We ran r²SCAN with HSE06 band edges on antisite Ba on the Sr sublattice (Ba_Sr) in BaSrO2 [R-3m] (growth conditions giving the lowest defect formation energy) and found that its E_f(q = +1, E_F = E_VBM) is -0.43 eV and its E_f(q = 0, E_F = E_VBM) is 0.25 eV.
When F on the S site (F_S) in WMoS4 [Cmm2] (Wyckoff 4e, fractional coordinates (0, 0.12, 0.33), defect formation energy minimized over allowed chemical potentials) is calculated with r²SCAN+rVV10 with HSE06 band edges, the E_f(q = +1, E_F = E_VBM) is 0.71 eV, the E_f(q = 0, E_F = E_VBM) is 1.42 eV and the E_f(q = -1, E_F = E_VBM) is 2.77 eV.